amorphous InGaZnO4 of low density (5.24 g/cm³), O atom (bonded to 1 In and 2 Zn; 2.64 Å from the defect) at interstitial H (charge -1; as H on metal; nearest metals In at 1.9 Å, In at 2.1 Å, Ga at 3.1 Å, Zn at 3.3 Å and Zn at 3.5 Å) | HSE06 on r²SCAN geometries (remark: such values missed their lab check; a learned potential made the glass; usually not the lowest form at this charge) | ¹⁷O QCC (C_Q) 5.17 MHz